Formula & Symmetry & Theory & Formation energy from the elements [eV atom⁻¹] & expt. \\
\hline
Na2B3O & Cmmm, no. 65 & r²SCAN+rVV10 & -0.7 & - \\
Ru4Al3B2 & P4/mmm & r²SCAN & -0.6 & - \\
NaMoS2 & F-43m, no. 216 & r²SCAN & -1.0 & - \\
MnCrO4 & P21/c & r²SCAN+rVV10 & -2.1 & - \\
Ba2ZnAs2 & Ibam, no. 72 & r²SCAN & -1.2 & - \\
KWF6 & Imm2 & r²SCAN+U & -2.9 & KWF6 (phase not stated): formation enthalpy -2224 kJ/mol (single crystal) \\
Sr2NbN3 & C2/c & r²SCAN & -1.3 & - \\
NbIn8S & P-3m1, no. 164 & r²SCAN & -0.2 & - \\
ThCN & C2/m & HSE06 & -1.0 & - \\
Sc3AlO6 & R-3, no. 148 & r²SCANh & -3.8 & - \\
RbCu2TaSe4 & Ama2 & r²SCAN+rVV10 & -0.9 & - \\
MgZn2-type KPb2 & - & r²SCAN & -0.3 & - \\